When the reaction HfCpCl3 → Hf(C5H5)Cl2* + Cl* (HfCpCl3 = trichloro(cyclopentadienyl)hafnium) at a full inhibitor layer of butanethiol (bound by BuSH → C4H9* + S* + ½ H2; 2.7 per nm²), less one molecule per cell, on clean W(110) surface (1.48 nm² slab cell, gas phase at 10 Pa) is calculated with transition-state theory on optB88-vdW//r2SCAN+rVV10 (remark: not checked against measurements; the product can fall back, so it assumes a further step that takes 1 s; with estimated vibrations), the log10 of the site-normalised net rate (s⁻¹) at 150 °C, parallel reactions not considered is 0.5, the log10 of the site-normalised net rate (s⁻¹) at 250 °C, parallel reactions not considered is 0.3 and the log10 of the site-normalised net rate (s⁻¹) at 350 °C, parallel reactions not considered is -1.6.
We ran r2SCAN+rVV10 on butylphosphonic acid adsorbed on methylated amorphous SiO2 (a model of SiOCH), with 2.8 Si-CH3 and 1.4 OH per nm² (1.45 nm² cell) (remark: one patch of a glass that a learned potential made; the slab may have a lower form) and found that its change in the cell's dipole moment on adsorption (positive if its positive end points outward) is 0.06 e Å, its zero-point energy correction to the adsorption energy is 0.07 eV and its harmonic entropy change of adsorption, ΔS_ads(250 °C, 1 bar) is -218 J/(mol K).
We ran r²SCAN on interstitial H next to interstitial N in monoclinic HfO2 (P21/c) (net spin 1 μB at charge -1 and 0 μB at charge -2, in a metastable form at charge -2) (remark: one charge is never the lowest (negative U); the same atoms are lower as another defect; such energies were too low in their lab check) and found that its vertical optical emission energy, conduction band to defect, charge -1 before capture is 0.83 eV and its E_opt (vertical), electron photoionization to the conduction band from charge -2 is 3.84 eV.
We ran ωB97M-V//ωB97X-D3(BJ) on the gas-phase dissociation WO(NH2)2⁻ → W(NH2)2⁻ + O (remark: not checked against measurements) and found that its dissociation energy D_0 is 7.70 eV.
When an O atom (neighbours Zn at 1.91 Å (which has 4 O), In at 2.04 Å (5 O), In at 2.11 Å (5 O)) in amorphous phase of In-Ga-Zn-O with 3:1:2 cation stoichiometry (sample 5, generated by quenching, no defect introduced) is calculated with r2SCAN ΔSCF (remark: not checked against measurements; a learned potential made the glass), the ΔEB(O 1s) with respect to the pristine-film O average is -0.40 eV.
When the band of the bend of SiH bonded to two Ge and Si (mixed with the bend of SiH bonded to three Ge; 5 modes per cell) on hydrogen-covered (100) face of Si₀.₅Ge₀.₅ (2×1 phase, one H bound to each dimer atom) (supercell cross-section 1.2 nm²) is calculated with rev-vdW-DF2 (remark: not checked against measurements; one random arrangement of the alloy), the IR intensity per cell with the field normal to the surface is 0.7 km/mol.
We ran rev-vdW-DF2 on adsorbed CH₂CHCCH on β-phase Mo₂N(001) with a mixed Mo–N termination (remark: this method missed its lab check on binding energies; the program warned about an electronic state) and found that its harmonic Gibbs free energy of adsorption at 10 Pa and 200 °C is -2.22 eV, its harmonic Gibbs free energy of adsorption at 10 Pa and 300 °C is -1.92 eV and its harmonic Gibbs free energy of adsorption at 10 Pa and 400 °C is -1.62 eV.
We ran LDA on monoclinic P21/c ZrO₂ with 6.25% cation-site Ga doping and 1.56% of O sites vacant for charge compensation (coherent with the (001) plane of the polar phase at -2% biaxial strain, in its own most stable orientation, one SQS supercell (Zr₃₀Ga₂O₆₃)) (remark: not checked against measurements) and found that its mean static k value at fixed strain is 18.8, its clamped out-of-plane static dielectric constant with the long axis normal to the film and the 2-fold axis in-plane is 16.1, its ε∞ (mean) is 5.26, its lowest principal low-frequency permittivity at constant strain, electronic plus ionic is 15.8, its middle principal static relative permittivity at fixed strain is 19.6 and its maximum principal static dielectric constant, strain-clamped is 20.9.